- KCu2Se2 [I4/mmm]: DFT-PBEsol stiffness matrix element C33 42.43 GPa, stiffness matrix element C44 16.69 GPa, polycrystalline Poisson's ratio ν (Hill average) 0.318, speed of sound (longitudinal, polycrystalline) 3.385 km s⁻¹, transverse wave speed c_T in a polycrystalline solid 1.748 km s⁻¹, Debye temperature from elastic constants 212.0 K
- Ta3Al5 [P4/mmm]: DFT-r2SCAN stiffness matrix element C33 236.1 GPa, stiffness matrix element C44 111.3 GPa, polycrystalline Poisson's ratio ν (Hill average) 0.279
- MgGeN2 [R3m], -1.2% biaxial strain in the (0001) plane: DFT-PBEsol stiffness matrix element C33 317.9 GPa, stiffness matrix element C44 49.00 GPa, strain-induced change in total energy 3.888 meV atom⁻¹, average in-plane stress (σ_xx + σ_yy)/2 (tensile > 0) -4.179 GPa, polycrystalline Poisson's ratio ν (Hill average) 0.296, speed of sound (longitudinal, polycrystalline) 7.437 km s⁻¹
- AgAl3 [P4/mmm]: DFT-PBEsol stiffness matrix element C33 167.3 GPa, stiffness matrix element C44 40.85 GPa, polycrystalline Poisson's ratio ν (Hill average) 0.307, speed of sound (longitudinal, polycrystalline) 5.537 km s⁻¹, transverse wave speed c_T in a polycrystalline solid 2.923 km s⁻¹, Debye temperature from elastic constants 384.1 K
- Ti2RuC [P63/mmc]: DFT-PBEsol stiffness matrix element C33 416.6 GPa, stiffness matrix element C44 36.70 GPa, polycrystalline Poisson's ratio ν (Hill average) 0.344, speed of sound (longitudinal, polycrystalline) 6.789 km s⁻¹, transverse wave speed c_T in a polycrystalline solid 3.310 km s⁻¹, Debye temperature from elastic constants 479.6 K
- wurtzite AlN, -0.5% biaxial strain parallel to (0001): DFT-PBEsol stiffness matrix element C33 371.9 GPa, stiffness matrix element C44 108.9 GPa, strain-induced change in total energy 0.775 meV atom⁻¹, average in-plane stress (σ_xx + σ_yy)/2 (tensile > 0) -2.313 GPa, polycrystalline Poisson's ratio ν (Hill average) 0.258, speed of sound (longitudinal, polycrystalline) 10.60 km s⁻¹ [observed: unstrained AlN (P63mc): Poisson's ratio 0.26, longitudinal speed of sound 11 km/s; unstrained AlN (hexagonal, P63mc): C44 118 GPa (single crystal, 298 K); unstrained AlN (wurtzite, P63mc): C33 389 GPa (298 K)]
- RuIrCuPt [P4mm]: DFT-PBEsol stiffness matrix element C33 366.7 GPa, stiffness matrix element C44 156.2 GPa, direction-averaged ω_p 5.941 eV, in-plane Drude plasma frequency 6.331 eV, c-axis Drude plasma frequency 5.070 eV, direction-averaged ρλ 7.823 10⁻¹⁶ Ω m²
- PbFBr [P4/nmm]: DFT-PBEsol stiffness matrix element C33 47.79 GPa, stiffness matrix element C44 21.35 GPa, polycrystalline Poisson's ratio ν (Hill average) 0.325, speed of sound (longitudinal, polycrystalline) 3.058 km s⁻¹, transverse wave speed c_T in a polycrystalline solid 1.556 km s⁻¹, Debye temperature from elastic constants 186.5 K
- Zr2HfC3 [I4/mmm]: DFT-PBEsol stiffness matrix element C33 514.6 GPa, stiffness matrix element C44 159.9 GPa, polycrystalline Poisson's ratio ν (Hill average) 0.207, speed of sound (longitudinal, polycrystalline) 7.386 km s⁻¹, transverse wave speed c_T in a polycrystalline solid 4.489 km s⁻¹, Debye temperature from elastic constants 635.2 K
- LiHF2 [R-3m]: DFT-PBE stiffness matrix element C33 192.9 GPa, stiffness matrix element C44 9.65 GPa, polycrystalline Poisson's ratio ν (Hill average) 0.311
- ordered Ga0.5Sc0.5N [R-3m]: DFT-PBEsol stiffness matrix element C33 449.3 GPa, stiffness matrix element C44 112.7 GPa, polycrystalline Poisson's ratio ν (Hill average) 0.250, speed of sound (longitudinal, polycrystalline) 8.261 km s⁻¹, transverse wave speed c_T in a polycrystalline solid 4.770 km s⁻¹, Debye temperature from elastic constants 724.3 K
- Ta2Mo3 [R-3m]: DFT-PBEsol stiffness matrix element C33 346.5 GPa, stiffness matrix element C44 120.8 GPa, direction-averaged ω_p 6.568 eV, in-plane Drude plasma frequency 6.840 eV, c-axis Drude plasma frequency 5.986 eV, direction-averaged ρλ 8.895 10⁻¹⁶ Ω m²
- HfTa2C3 [I4/mmm]: DFT-PBEsol stiffness matrix element C33 709.7 GPa, stiffness matrix element C44 189.4 GPa, direction-averaged ω_p 6.779 eV, in-plane Drude plasma frequency 6.656 eV, c-axis Drude plasma frequency 7.019 eV, direction-averaged ρλ 9.137 10⁻¹⁶ Ω m²
- Li3Al2 [R-3m]: DFT-PBEsol stiffness matrix element C33 91.24 GPa, stiffness matrix element C44 29.27 GPa, polycrystalline Poisson's ratio ν (Hill average) 0.152, speed of sound (longitudinal, polycrystalline) 7.505 km s⁻¹, transverse wave speed c_T in a polycrystalline solid 4.807 km s⁻¹, Debye temperature from elastic constants 625.6 K
- Ta2MoN3 [P-6m2]: DFT-PBEsol stiffness matrix element C33 760.0 GPa, stiffness matrix element C44 170.8 GPa, direction-averaged ω_p 4.005 eV, in-plane Drude plasma frequency 4.351 eV, c-axis Drude plasma frequency 3.201 eV, direction-averaged ρλ 12.15 10⁻¹⁶ Ω m²
- ordered In0.5Al0.5N [P3m1]: DFT-PBEsol stiffness matrix element C33 333.2 GPa, stiffness matrix element C44 62.41 GPa, polycrystalline Poisson's ratio ν (Hill average) 0.297, empirical-model Hv 11.48 GPa, speed of sound (longitudinal, polycrystalline) 6.947 km s⁻¹, transverse wave speed c_T in a polycrystalline solid 3.731 km s⁻¹